Computed values

Q: What does HSE06@PBE give for the (0001) surface of A-type Y2O3 (P-3m1) (17.3 Å film)?
A: The calculated band gap is 5.94 eV.
In experiments on bulk Y2O3 (Ia-3), the band gap is 5.6 eV (approximate value).

Task: estimate the DFT-PBEsol result for ordered Cs2Na0.5Li0.5GaCl6 (R3m).
Answer: hole mass (harmonic mean over directions) 1.765 m_e and energy of mixing from Cs2LiGaCl6 and Cs2NaGaCl6 in the R-3m structure 0.214 meV/atom